Calculated properties

According to r²SCAN+U, orthorhombic VMnO4 (Cmcm) has a modulus of elasticity in shear of 41 GPa and a modulus of elasticity of 109 GPa.
At the r2SCAN level, LiSr2NiN2 (P42/mnm) shows a ρ of 4.25 g/cm3, an energy relative to competing phases of 11 meV atom⁻¹, a cohesive energy (E_coh) of 3.86 eV per atom and a density of states at the Fermi energy of 0.04 per eV per atom.
At the HSE06 level, tetragonal Sn2BeMgP4 (I-4) shows a magnetic moment of 0.0 Bohr magnetons per atom.
According to r²SCAN+rVV10, tetragonal InZn2AgTe4 (I-42m) has a formation energy per atom of -0.4 eV per atom.